Formula & Symmetry & Case & Method & Result \\
\hline
YIn2CrS6 & R3 & - & r2SCAN & electron occupation of the 3p subshell per sulfur atom 4.7; occupied S 3p band centre relative to the VBM -2.04 eV \\
orthorhombic TiW & Amm2 & - & r2SCAN & volume per atom 16 Å³ per atom \\
monoclinic Na$_3$Y$_2$ScS$_6$ & C2/m & - & r²SCAN + spin-orbit coupling & Δ$_{SO}$ 0.10 eV; valence-band spin splitting Δ$_v$ 0.00 meV; valence-band spin-splitting coefficient α 0.00 eV Å; CB spin splitting 0.00 meV; spin-splitting coefficient α$_{CB}$ 0.00 eV Å \\
K2PbZn2S4 & C2/m & - & r²SCAN+rVV10 & energy spacing of the two uppermost valence bands 0.96 eV \\
monoclinic Cu$_2$Ga$_2$Se$_3$S & C2 & - & r2SCAN & electron effective mass in a direction tilted 10 degrees from the a axis 0.11 m0; electron effective mass at 10° from c* 0.12 m0; electron effective mass m$_e$* along the b direction 0.12 m0 \\
cubic ScCo$_2$Sn & Fm$\bar{3}$m & - & r2SCAN & bare intraband plasma frequency ħω_p 3.77 eV; energy of the lowest-lying plasmon 14.96 eV; α$_s$ (opaque sample) 51 %; T$_{vis}$ of a 10 nm film 25 %; mean ε2 over 800–2500 nm (interband only, no Drude term) 17 \\
Br$_{8}$CrCsZn$_{2}$ & No. 148 & - & r²SCAN+U+rVV10 & ΔE$_{hull}$ 49 meV atom⁻¹; ρ 4.54 g/cm³ \\
monoclinic C$_2$H$_4$ClF$_6$OSb & P2$_1$/c & - & r²SCAN+rVV10 & ΔE$_{hull}$ 187 meV atom⁻¹; cohesion energy 3.87 eV atom⁻¹; ρ 2.83 g/cm³; energy of formation including the spin-orbit interaction -1.394 eV atom⁻¹ \\
orthorhombic Rb$_2$HgSe$_2$ & Ibam & - & r²SCAN + spin-orbit coupling & Δ$_{SO}$ 0.28 eV; valence-band spin splitting Δ$_v$ 0.00 meV; valence-band spin-splitting coefficient α 0.00 eV Å; CB spin splitting 0.00 meV; spin-splitting coefficient α$_{CB}$ 0.00 eV Å \\
tetragonal Ir$_4$Si$_5$ & P$\bar{4}$c2 & recoil-free γ-ray resonance absorption by iridium-193 & r2SCAN & average isomer shift relative to Ir metal -0.17 mm/s \\
Hf(CN2)2 & Pbcn & - & HSE06 & calculated band gap 3.9 eV \\
triclinic TlMn$_3$S$_5$ & P$\bar{1}$ & - & r2SCAN & occupied S 3p band centre relative to E$_F$ -3.41 eV \\